Computed values

| crystal | space group | system | theory | remark | result |
|---|---|---|---|---|---|
| B1 magnesium oxide | - | point defect Pd_Mg, M_tot = 1 μ_B at q = -1, M_tot = 0 μ_B at q = -2 | DD-r²SCAN | such values missed their lab check | vertical photoionisation energy for electron release from charge state -2 2.99 eV; vertical emission energy for radiative capture of a hole by the defect in charge state -2 5.64 eV; vertical photoionisation energy for hole release from charge state -1 8.62 eV |
| wurtzite aluminum nitride | P63mc | point defect Zr_Al, charge -1, spin 1, about C3v symmetry, nucleus: Al with 4 N at 1.83 to 1.90 Å, 3.2 Å from the atom with the most spin, mean of 6 alike | DD-PBE0 on HSE06 geometries | the isotropic part lacks core polarization | a_iso(²⁷Al) 10.0 MHz; b(²⁷Al) = (A∥ − A_iso)/2 0.61 MHz |
| gaseous MoO(CH3CH(CH3)O)Cl2 | - | - | ωB97X-D3(BJ) | - | dipole moment 4.42 D |
| amorphous oxide of Ga and Zn in the atomic ratio 1:5 | - | Zn atom (bonded to 4 O at 1.92 to 2.13 Å), quenched sample no. 5, free of defects | r2SCAN | such values missed their lab check; a learned potential made the glass | ⁶⁷Zn quadrupole coupling constant (C_Q) 29.1 MHz; ηQ 0.64 |
| gas-phase dissociative ionization e⁻ + Ti(NMe2)3(O2CH) → Ti(NMe2)3 + O2CH⁺ (rearranged) + 2 e⁻ | - | - | PBE0-D3(BJ)//ωB97X-D3(BJ) | not checked against measurements | thermochemical threshold Eth(0 K) 12.44 eV |
| Ga(C2H5)(CH3O)2 + CH3OH → Ga(CH3O)3 + C2H6 (gas-phase protonolysis) | - | - | ωB97X-D3(BJ) | - | bond length r(Ga–C) (reactant 1, reacting bond) 1.95 Å; MBO(Ga–C) for the reacting bond in the first reactant 1.06; atomic charge of Ga in the first reactant from Hirshfeld population analysis 0.60 e; d(H–O) of the reacting bond in the second reactant 0.96 Å; H-O Mayer BO (reacting bond, reactant 2) 0.98 |
| polar orthorhombic Hf0.5Zr0.5O2 (space group 29) with cation-site Gd at 6.25% and compensating O vacancies on 1.56% of the O sublattice | - | polar-phase (001) in-plane lattice, ε∥ = +2%, this phase in its lowest-energy epitaxial orientation, single quasirandom Hf15Zr15Gd2O63 supercell | HSE06 on r²SCAN+rVV10 geometries | not checked against measurements; 4f levels left out | energy of the highest filled state with respect to the polar Pca2_1 film's, with the anions as the alignment reference -0.02 eV; ΔE_CBM vs polar Pca21 film (anion alignment) 0.05 eV |
| amorphous Ga-Zn oxide (Ga:Zn = 5:1) | - | Ga atom (bonded to 4 O; to 5 O without the defect; 3.66 Å from the defect) at an O vacancy (charge 0; the missing O was bonded to 3 Ga and 1 Zn; nearest metals Ga at 1.4 Å, Ga at 1.8 Å, Zn at 2.6 Å, Ga at 2.8 Å and Ga at 3.5 Å) | LAK on r²SCAN geometries | such values missed their lab check; a learned potential made the glass; includes a lasting rearrangement of the glass | ⁷¹Ga NMR quadrupolar coupling parameter C_Q -22.4 MHz |
| monoclinic (P21/c) Hf0.5Zr0.5O2 with La on 9.38% of the cation sites and P on 9.38% of the cation sites | - | stress-free, one quasi-random Hf13Zr13La3P3O64 cell | r2SCAN | - | average low-frequency dielectric constant at constant strain 22.6; lowest eigenvalue of the clamped static dielectric tensor 18.6; intermediate principal component of the static permittivity tensor (clamped) 21.9; largest principal static dielectric constant at fixed strain 27.3 |
| Si (silicon) | Fd-3m | Si-site O impurity at the 30-degree Shockley partial dislocation, Burgers vector 1/6⟨112⟩, line along ⟨110⟩, glide plane (111), core structure: glide set, with its core atoms paired along the line, one defect per 15.4 Å of line | r2SCAN | - | distance between oxygen and its closest atom in the bulk, charge 0 1.69 Å; Löwdin charge of O in the bulk, charge state 0 -0.78 e; V_rel in bulk (charge state 0) -13.0 Å3 |
| gas-phase dissociative electron attachment e⁻ + SbMe2(NEt2) → SbMe(NEt2) + CH3⁻ | - | - | ωB97M-V//ωB97X-D3(BJ) | not checked against measurements | thermochemical threshold Eth(0 K) 2.39 eV |
| anatase cell of 16 TiO2 units in which tungsten replaces 1 of the titanium atoms and nitrogen replaces 2 of the oxygen atoms | - | unstressed, most stable arrangement identified, Pm space group | PBEsol | not checked against measurements | minimum Γ-point optical phonon wavenumber (48-atom cell, without LO/TO splitting) 64 1/cm; highest optic-mode wavenumber at the Brillouin-zone centre (cell of 48 atoms, LO–TO splitting omitted) 1039 1/cm |
| 4H-SiC(000-1) with one H per top C atom, after an uptake of 2.0 HCl nm⁻² | - | simulation cell with a 0.98 nm² cross-section parallel to the surface | r²SCAN+rVV10 | a rebuilt layer, which a real surface needn't reach; from a provisional projection; on the hexagonally stacked one of this polytype's two terraces | avg. ICOHP (Si–C back bonds, intact), before modification, surface Si binding 1 added Cl -7.27 eV; ⟨ICOHP⟩ of intact Si–C backbonds, after modification, surface Si with 1 added Cl -7.27 eV |
| amorphous oxide of Ga and Zn in the atomic ratio 1:2 | - | Ga atom (neighbours O at 1.82, 1.82 and 1.88 Å; H at 1.58 Å; nearest metal Zn at 3.07 Å; 1.58 Å from the defect) at an O vacancy holding one H (charge 0; as H on metal; the missing O was bonded to 2 Ga and 1 Zn; nearest metals Ga at 1.7 Å, Ga at 2.0 Å, Zn at 2.1 Å, Zn at 2.5 Å and Zn at 3.4 Å) | HSE06 on r²SCAN geometries | not checked against measurements; a learned potential made the glass; this method's Ga and In couplings were 30 to 70% too small in two measured radicals; the isotropic part lacks core polarization; this form is never the stable one in HSE06 | a_iso for ⁶⁹Ga 297 MHz; ⁶⁹Ga hyperfine tensor principal component with the smallest absolute value 281 MHz; ⁶⁹Ga HFC tensor principal value of intermediate magnitude 282 MHz; largest-magnitude principal component of the gallium-69 hyperfine interaction 327 MHz |
| monoclinic (P21/c) ZrO2 | - | clamped to the polar phase's (011) plane at -3% biaxial strain, in its own lowest orientation | LDA | not checked against measurements | energy relative to the polar orthorhombic Pca2_1 film -80.2 meV per formula unit |
| bare Pt(111) | - | reaction F* + SiF3* → SiF4 (ligand's removal by a reducing agent's fragment; following SiF4 → SiF3* + F*; the grafted Si is bonded to one Pt of the surface), 1.07 nm² cell | r²SCAN+rVV10 | its electronic state is in doubt | transition-state interatomic distance of the Si–F bond made in the reaction 2.17 Å; d(Si–Pt) at the TS (bond cleaved) 2.32 Å; d(F–Pt) at the TS (bond cleaved) 2.03 Å; lower bound on the imaginary frequency of the transition state 153 1/cm |